* wurtzite GaN in P6₃mc, no. 186, complex of Ga-site Sc and the N self-interstitial (Sc_Ga–Nᵢ), Cs geometry, charge q = +1: DFT (r2SCAN) nitrogen–nitrogen bond distance in the defect centre 1.258 angstrom, total spin magnetic moment 2 Bohr magnetons